First-principles data

Al2AsSb (Pm, no. 6), In at the Al position (In_Al) (site 1 of 6), 1 of 12 replaced by r²SCAN → theoretical largest E_g near the Fermi energy 0.936 eV, theoretical electronic gap between occupied and empty levels 0.936 eV
HfZr3S6Se2 (P1, no. 1) by r²SCAN+D3(BJ)-ATM → theoretical largest E_g near the Fermi energy 0.781 eV, theoretical electronic gap between occupied and empty levels 0.781 eV
Ga2S2Te (I41md, no. 109), Pd at the Ga position (Pd_Ga), 1 of 12 replaced by PBE0 → theoretical largest E_g near the Fermi energy 1.830 eV, theoretical electronic gap between occupied and empty levels 1.324 eV, M_tot per cell 1 μ_B, highest spin magnetic moment among all atomic sites 0.376 μ_B
AgNCO (P21/m, no. 11), Be at the N position (Be_N), 1 of 12 replaced by RS-DDH (remark: doubtful) → theoretical largest E_g near the Fermi energy 2.268 eV
Ga2AsSb (Pmn21, no. 31), Zn at the Ga position (Zn_Ga) (site 3 of 4), 1 of 16 replaced by HSE06 → theoretical largest E_g near the Fermi energy 0.306 eV, theoretical electronic gap between occupied and empty levels 0.000 eV; vs experiment: undoped GaAs0.5Sb0.5 (alloy, F-43m): band gap = 0.81 eV
MgCd2Se2Te (P3m1), neutral Se-on-Te antisite, 24-atom cell by r²SCAN0 → theoretical largest E_g near the Fermi energy 2.285 eV, theoretical electronic gap between occupied and empty levels 2.285 eV
Ba3SrNb2O9 (P-3m1, no. 164), Sc at the Nb position (Sc_Nb), 1 of 4 replaced by PBE0 (remark: doubtful) → theoretical largest E_g near the Fermi energy 2.448 eV
CdZnSi2P4 (I-4, no. 82), Hg at the Zn position (Hg_Zn), 1 of 5 replaced by HSE06 → theoretical largest E_g near the Fermi energy 2.071 eV, theoretical electronic gap between occupied and empty levels 2.071 eV
SnPtO4 (P2/m, no. 10), neutral antisite Sn on the Pt sublattice (Sn_Pt), 24 atoms/cell by HSE06 → theoretical largest E_g near the Fermi energy 2.314 eV, theoretical electronic gap between occupied and empty levels 2.314 eV
Ba2SrWO6 (C2/m), Se substituting for O (5-fold site), 1 in 24 by HSE03 → theoretical largest E_g near the Fermi energy 3.425 eV, theoretical electronic gap between occupied and empty levels 3.425 eV
Ga2Al5As7 (R3m, no. 160), neutral antisite Al on the Ga sublattice (Al_Ga) (site 1 of 2), 42 atoms/cell by evGW0@PBEsol → theoretical largest E_g near the Fermi energy 1.689 eV, theoretical electronic gap between occupied and empty levels 1.689 eV
Ge2Sb4STe7 (Pm, no. 6), neutral Sb monovacancy (V_Sb) (site 1 of 4), 28 atoms/cell by MGGAC → theoretical largest E_g near the Fermi energy 0.539 eV, theoretical electronic gap between occupied and empty levels 0.000 eV
SnZnSe2 (P63mc) by HSE06+D3(BJ) → theoretical largest E_g near the Fermi energy 1.093 eV, theoretical electronic gap between occupied and empty levels 1.093 eV
GaSF (Pnnm, no. 58), P at the S position (P_S), 1 of 8 replaced by DD-r²SCANH → theoretical largest E_g near the Fermi energy 3.392 eV, theoretical electronic gap between occupied and empty levels 3.392 eV, M_tot per cell 1 μ_B, highest spin magnetic moment among all atomic sites 0.419 μ_B
orthorhombic cordierite Mg2Al4Si5O18, neutral antisite Al on the Mg sublattice (Al_Mg), 58 atoms/cell by r²SCAN+D3(BJ) → theoretical largest E_g near the Fermi energy 5.503 eV, theoretical electronic gap between occupied and empty levels 0.000 eV
Sr3Ga3Si2SbO14 (P321, no. 150), Cd at the Ga position (Cd_Ga), 11.1% Cd doping by N12 → theoretical largest E_g near the Fermi energy 3.227 eV, theoretical electronic gap between occupied and empty levels 0.255 eV